Computed values

| Compound | System | Functional | Remark | Result |
|---|---|---|---|---|
| β-Si₃N₄(0001) surface with 6.0 NH₂/nm² and 6.0 NH/nm² | reaction N-SiH2(NEt2)* + N → N-SiH2(NEtCHMe)* + NH (hydrogen abstraction by a radical; following N-H* + SiH2(NEt2)2 → N-SiH2(NEt2)* + HNEt2; the grafted Si is bonded to one NH of the surface), 1.50 nm² supercell | HSE06-D3(BJ)//r²SCAN+rVV10 | - | theoretical thin-slab band gap including surface states before the reaction 4.20 eV; vacuum-referenced highest occupied level of the unreacted slab -4.97 eV; vacuum-aligned lowest empty level of the slab before the surface reaction -0.77 eV; theoretical band gap of the thin slab at the transition state (surface states included) 2.70 eV; theoretical electronic gap of the thin slab model with its surface states following the reaction and release of any volatile product 2.74 eV; energy of the slab's highest occupied state with respect to vacuum after reaction and desorption of any gaseous byproduct -3.65 eV |
| Si(111) with a monolayer of H (one on each outermost Si atom) | etch step (*Si)SiCl3 + H2O(g) → *SiH + SiCl3(OH)(g) (H2O breaking the last Si-Si back bond), 1.15 nm² surface cell | r²SCAN+rVV10 | its k-points omit Γ, so the gap may be too wide | theoretical band gap of the thin slab before the reaction step, including surface states 1.43 eV; theoretical thin-slab band gap including surface states at the transition state 1.42 eV; theoretical E_LUMO − E_HOMO of the reacted thin slab (surface states counted, any gas product removed) 1.43 eV |
| α-quartz SiO₂(0001) with a geminal silanol density of 9.7 nm⁻² | etch step (*O)Si(OH)3 + H3PO4(g) → *OH + Si(OH)3(OPO(OH)2)(g) (H3PO4 breaking the last Si-O back bond; once the site has reacted with 1 H2O), 1.44 nm² surface cell | HSE06-D3(BJ)//r²SCAN+rVV10 | - | theoretical band gap of the thin slab before the reaction step, including surface states 7.48 eV; vacuum-aligned HOMO level of the starting slab -8.87 eV; LUMO level of the slab before the etch step (E_vac = 0) -1.38 eV; theoretical thin-slab band gap including surface states at the transition state 7.35 eV; theoretical E_LUMO − E_HOMO of the reacted thin slab (surface states counted, any gas product removed) 7.41 eV; slab HOMO energy vs. vacuum after reaction, with any gas-phase product removed -9.07 eV |